Computed values

With HSE06 hybrid DFT, we obtain for P on the O site (P_{O}) in β-gallium sesquioxide (O site (CN = 3, incl. 2 Ga_tet), net charge -1, relaxed geometry with off-site P) a length of each of the 3 shortest P–Ga contacts, counting neighbors of P and of its unrelaxed position of 2.17 Å and a spring constant for stretching between phosphorus and each of the 3 closest gallium atoms adjacent to it or to its initial position of 14.4 eV/Å².